DFT results

With DFT (r2SCAN), we obtain for Ca3PdAl3 (C2/m) a Drude plasma frequency of 3.58 eV, a root-mean-square Fermi velocity of 4.78 ×10⁵ m/s, an electrical resistivity times electron MFP of 20.4 ×10⁻¹⁶ Ω m², a min. plasma freq. of 2.18 eV, an ωp,max of 5.25 eV and a best-axis ρλ of 10.5 ×10⁻¹⁶ Ω m².
Calculations on Y12Ni6Pd (Im-3) with DFT (r2SCAN) yield a Drude plasma frequency of 1.40 eV, a root-mean-square Fermi velocity of 1.34 ×10⁵ m/s, an electrical resistivity times electron MFP of 38.0 ×10⁻¹⁶ Ω m² and a current spin polarisation P of -15 %.
With DFT (r2SCAN), we obtain for WPt2Cu (P4/mmm) a Drude plasma frequency of 5.89 eV, a root-mean-square Fermi velocity of 6.34 ×10⁵ m/s, an electrical resistivity times electron MFP of 10.1 ×10⁻¹⁶ Ω m², a min. plasma freq. of 5.43 eV, an ωp,max of 6.11 eV and a best-axis ρλ of 9.59 ×10⁻¹⁶ Ω m².
Calculations on MoRuP2 (P63/mmc) with DFT (r2SCAN) yield a Drude plasma frequency of 2.76 eV, a root-mean-square Fermi velocity of 3.22 ×10⁵ m/s, an electrical resistivity times electron MFP of 23.9 ×10⁻¹⁶ Ω m², a min. plasma freq. of 2.49 eV, an ωp,max of 2.88 eV and a best-axis ρλ of 22.0 ×10⁻¹⁶ Ω m².
Calculations on Rb2TlNpSe4 (P2/m) with r²SCAN+rVV10 yield a Drude plasma frequency of 1.45 eV, a root-mean-square Fermi velocity of 3.22 ×10⁵ m/s, an electrical resistivity times electron MFP of 77.3 ×10⁻¹⁶ Ω m², a min. plasma freq. of 0.45 eV, an ωp,max of 1.93 eV and a best-axis ρλ of 43.8 ×10⁻¹⁶ Ω m².
Calculations on YPt2Ga (P63/mmc) with DFT (r2SCAN) yield a Drude plasma frequency of 5.01 eV, a root-mean-square Fermi velocity of 6.10 ×10⁵ m/s, an electrical resistivity times electron MFP of 13.2 ×10⁻¹⁶ Ω m², a min. plasma freq. of 4.33 eV, an ωp,max of 5.32 eV and a best-axis ρλ of 12.3 ×10⁻¹⁶ Ω m².
With DFT (r2SCAN), we obtain for EuZnGeS4 (Fddd) a Drude plasma frequency of 0.55 eV, a root-mean-square Fermi velocity of 0.80 ×10⁵ m/s, an electrical resistivity times electron MFP of 231 ×10⁻¹⁶ Ω m², a min. plasma freq. of 0.47 eV, an ωp,max of 0.63 eV and a best-axis ρλ of 195 ×10⁻¹⁶ Ω m².
With DFT (r2SCAN), we obtain for Mn2MoGa (P4/mmm) a Drude plasma frequency of 3.76 eV, a root-mean-square Fermi velocity of 3.58 ×10⁵ m/s, an electrical resistivity times electron MFP of 14.0 ×10⁻¹⁶ Ω m², a min. plasma freq. of 3.65 eV, an ωp,max of 3.97 eV and a best-axis ρλ of 13.6 ×10⁻¹⁶ Ω m².
Calculations on Sr5PdPt (P21/m) with DFT (r2SCAN) yield a Drude plasma frequency of 1.94 eV, a root-mean-square Fermi velocity of 3.30 ×10⁵ m/s, an electrical resistivity times electron MFP of 45.5 ×10⁻¹⁶ Ω m², a min. plasma freq. of 1.44 eV, an ωp,max of 2.30 eV and a best-axis ρλ of 33.2 ×10⁻¹⁶ Ω m².
Calculations on V2Ni9Cu (P4/mmm) with DFT (r2SCAN) yield a Drude plasma frequency of 2.37 eV, a root-mean-square Fermi velocity of 2.11 ×10⁵ m/s, an electrical resistivity times electron MFP of 22.4 ×10⁻¹⁶ Ω m², a min. plasma freq. of 1.90 eV, an ωp,max of 2.58 eV and a best-axis ρλ of 19.8 ×10⁻¹⁶ Ω m².
With r²SCAN+rVV10, we obtain for SnBiAs2 (R3m) a Drude plasma frequency of 4.86 eV, a root-mean-square Fermi velocity of 6.97 ×10⁵ m/s, an electrical resistivity times electron MFP of 15.3 ×10⁻¹⁶ Ω m², a min. plasma freq. of 4.28 eV, an ωp,max of 5.86 eV and a best-axis ρλ of 10.5 ×10⁻¹⁶ Ω m².
With r²SCAN+rVV10, we obtain for Y4GaTe3 (Cmmm) a Drude plasma frequency of 3.32 eV, a root-mean-square Fermi velocity of 6.20 ×10⁵ m/s, an electrical resistivity times electron MFP of 28.4 ×10⁻¹⁶ Ω m², a min. plasma freq. of 3.24 eV, an ωp,max of 3.45 eV and a best-axis ρλ of 26.4 ×10⁻¹⁶ Ω m².
With r²SCAN+rVV10, we obtain for La2ZnBi4 (P-4m2) a Drude plasma frequency of 4.71 eV, a root-mean-square Fermi velocity of 9.23 ×10⁵ m/s, an electrical resistivity times electron MFP of 23.0 ×10⁻¹⁶ Ω m², a min. plasma freq. of 2.20 eV, an ωp,max of 5.55 eV and a best-axis ρλ of 17.4 ×10⁻¹⁶ Ω m².
Calculations on La2ScAl3 (R-3m) with DFT (r2SCAN) yield a Drude plasma frequency of 2.66 eV, a root-mean-square Fermi velocity of 3.91 ×10⁵ m/s, an electrical resistivity times electron MFP of 28.5 ×10⁻¹⁶ Ω m², a min. plasma freq. of 2.18 eV, an ωp,max of 2.87 eV and a best-axis ρλ of 25.0 ×10⁻¹⁶ Ω m².
Calculations on Ca2PtGa3 (P63/mmc) with DFT (r2SCAN) yield a Drude plasma frequency of 3.52 eV, a root-mean-square Fermi velocity of 5.12 ×10⁵ m/s, an electrical resistivity times electron MFP of 22.9 ×10⁻¹⁶ Ω m², a min. plasma freq. of 2.70 eV, an ωp,max of 3.87 eV and a best-axis ρλ of 20.5 ×10⁻¹⁶ Ω m².
Calculations on Sr2NiAuP2 (P-6m2) with DFT (r2SCAN) yield a Drude plasma frequency of 3.51 eV, a root-mean-square Fermi velocity of 6.16 ×10⁵ m/s, an electrical resistivity times electron MFP of 27.1 ×10⁻¹⁶ Ω m², a min. plasma freq. of 0.25 eV, an ωp,max of 4.29 eV and a best-axis ρλ of 18.3 ×10⁻¹⁶ Ω m².
With r²SCAN+U, we obtain for Sr3CoFe2O9 (C2/m) a Drude plasma frequency of 1.91 eV, a root-mean-square Fermi velocity of 4.50 ×10⁵ m/s, an electrical resistivity times electron MFP of 65.6 ×10⁻¹⁶ Ω m², a min. plasma freq. of 1.77 eV, an ωp,max of 2.02 eV and a best-axis ρλ of 57.2 ×10⁻¹⁶ Ω m².
Calculations on Cu2AgZn2 (P4/mbm) with DFT (r2SCAN) yield a Drude plasma frequency of 7.05 eV, a root-mean-square Fermi velocity of 10.2 ×10⁵ m/s, an electrical resistivity times electron MFP of 10.9 ×10⁻¹⁶ Ω m², a min. plasma freq. of 6.75 eV, an ωp,max of 7.61 eV and a best-axis ρλ of 8.66 ×10⁻¹⁶ Ω m².
Calculations on Er2Ni2In (P4/mbm) with DFT (r2SCAN) yield a Drude plasma frequency of 3.93 eV, a root-mean-square Fermi velocity of 4.53 ×10⁵ m/s, an electrical resistivity times electron MFP of 15.8 ×10⁻¹⁶ Ω m², a min. plasma freq. of 3.59 eV, an ωp,max of 4.53 eV and a best-axis ρλ of 12.7 ×10⁻¹⁶ Ω m².
Calculations on Y3Ni4Ga4 (Immm) with DFT (r2SCAN) yield a Drude plasma frequency of 4.42 eV, a root-mean-square Fermi velocity of 4.49 ×10⁵ m/s, an electrical resistivity times electron MFP of 11.8 ×10⁻¹⁶ Ω m², a min. plasma freq. of 3.44 eV, an ωp,max of 4.98 eV and a best-axis ρλ of 8.88 ×10⁻¹⁶ Ω m².
With DFT (r2SCAN), we obtain for Sc2Rh3Zn2 (C2/m) a Drude plasma frequency of 4.05 eV, a root-mean-square Fermi velocity of 4.87 ×10⁵ m/s, an electrical resistivity times electron MFP of 15.6 ×10⁻¹⁶ Ω m², a min. plasma freq. of 3.49 eV, an ωp,max of 4.90 eV and a best-axis ρλ of 11.1 ×10⁻¹⁶ Ω m².
Calculations on W2Ir9Pd (P4/mmm) with DFT (r2SCAN) yield a Drude plasma frequency of 5.16 eV, a root-mean-square Fermi velocity of 5.19 ×10⁵ m/s, an electrical resistivity times electron MFP of 10.3 ×10⁻¹⁶ Ω m², a min. plasma freq. of 3.51 eV, an ωp,max of 5.81 eV and a best-axis ρλ of 8.19 ×10⁻¹⁶ Ω m².
With DFT (r2SCAN), we obtain for monoclinic CeS2 a Drude plasma frequency of 0.20 eV, a root-mean-square Fermi velocity of 1.42 ×10⁵ m/s, a min. plasma freq. of 0.14 eV, an ωp,max of 0.24 eV and a current spin polarisation P of 99 %.
Calculations on Sc2MgAu (P4/mmm) with DFT (r2SCAN) yield a Drude plasma frequency of 3.02 eV, a root-mean-square Fermi velocity of 5.18 ×10⁵ m/s, an electrical resistivity times electron MFP of 28.7 ×10⁻¹⁶ Ω m², a min. plasma freq. of 1.91 eV, an ωp,max of 4.47 eV and a best-axis ρλ of 13.4 ×10⁻¹⁶ Ω m².